crystal & theory & remark & result \\
\hline
gas-phase ligand exchange Ru(C2H5)Cp(CO)2 + AlH3 → RuH(C2H5)(CO)2 + AlH2Cp & ωB97M-V//ωB97X-D3(BJ) & not checked against measurements & 298 K enthalpy of the transition structure for elementary step 1 of 2 on the singlet PES relative to infinitely separated reactants 45.9 kJ/mol \\
the gas-phase ligand exchange SiCl4 + AlH(CH3)2 → SiHCl3 + Al(CH3)2Cl & PW6B95-D3(BJ)//ωB97X-D3(BJ) & not checked against measurements & 298 K enthalpy of the transition structure for elementary step 2 of 2 on the singlet PES relative to infinitely separated reactants -15.2 kJ/mol \\